DFT results

[DFT (r2SCAN)] Co2NbTaSi2 (space group P-4m2, No. 115), -0.75% biaxial strain in the (001) plane: elastic strain energy = 2.156 meV atom⁻¹, mean in-plane stress (negative in compression) = -3.183 GPa
[DFT (PBEsol)] β-TiAl2O5, +1.2% uniaxial strain along [010]: elastic strain energy = 1.242 meV atom⁻¹, uniaxial stress (tension positive) = 3.261 GPa
[DFT (r2SCAN)] HgZnS2 (space group Pna21), +2% biaxial strain in the (001) plane, other dimensions held: elastic strain energy = 8.334 meV atom⁻¹, mean in-plane stress (negative in compression) = 2.845 GPa
[DFT (PBEsol)] Ga2SSe2 (space group Imm2), +1% biaxial strain in the (001) plane: elastic strain energy = 0.900 meV atom⁻¹, mean in-plane stress (negative in compression) = 0.734 GPa